Computed values

r2SCAN meta-GGA gives Na2 Sn4 Sr1 (space group C2/c) a volume-specific absorption cross-section σ_abs/V of a small sphere in H₂O (400–700 nm) of 12 μm²/μm³ and a volume-specific absorption cross-section σ_abs/V of a small sphere in H₂O (700–1350 nm) of 3.5 μm²/μm³.

r2SCAN meta-GGA predicts that Au1 In4 Ir1 Y2 (space group Amm2) has a volume-specific absorption cross-section σ_abs/V of a small sphere in H₂O (400–700 nm) of 15 μm²/μm³ and a volume-specific absorption cross-section σ_abs/V of a small sphere in H₂O (700–1350 nm) of 5.1 μm²/μm³.

r2SCAN meta-GGA predicts that Sc4Ag2ZnIn (space group R-3m) has a volume-specific absorption cross-section σ_abs/V of a small sphere in H₂O (400–700 nm) of 21 μm²/μm³ and a volume-specific absorption cross-section σ_abs/V of a small sphere in H₂O (700–1350 nm) of 9.8 μm²/μm³.

r²SCAN+rVV10 gives Ge1 Hg1 Se1 (space group C2/m) a volume-specific absorption cross-section σ_abs/V of a small sphere in H₂O (400–700 nm) of 10 μm²/μm³ and a volume-specific absorption cross-section σ_abs/V of a small sphere in H₂O (700–1350 nm) of 3.4 μm²/μm³.